DFT results

Task: estimate the r2SCAN meta-GGA result for monoclinic C₃CaNb₂ in C2/m.
Answer: atomic volume 12.4 Å³/atom

Q: What does r2SCAN meta-GGA give for orthorhombic Co₂GeMn in Imm2?
A: The atomic volume is 12.2 Å³/atom.

Task: estimate the r2SCAN meta-GGA result for trigonal Ge₈RuTe₂ in P3̄m1.
Answer: atomic volume 23.8 Å³/atom

Task: estimate the r2SCAN meta-GGA result for rhombohedral Al₃Cu₄ in R3̄.
Answer: atomic volume 12.6 Å³/atom